{"compound": "amorphous Ta2O5 with an areal OH density of 4.7 groups/nm²", "system": "reaction O-H* + O-AlMe(OiPr)* → (O)2Al(OiPr)* + CH4 (later ligand exchange; following O-H* + AlMe2(OiPr) → O-AlMe(OiPr)* + CH4; the grafted Al is bonded to one O and one OH of the surface), 1.27 nm² cell", "method": "r²SCAN+rVV10", "remark": "may be largely strain; one patch of a glass that a learned potential made", "length of the newly formed Al-O bond in the product [Å]": 1.80}